Simulation summary

With DD-RSH-CAM, we obtain for selenium at the tellurium position in α-As2Te3 (C2/m, monoclinic) (Wyckoff letter i, multiplicity 4, bonded to 3 As, mean bond length 2.80 Å) (remark: this charge state isn't settled) a minimum Se–As interatomic distance in charge state 0 of 2.51 Å and an off-center displacement of Se (charge state 0) of 0.27 Å.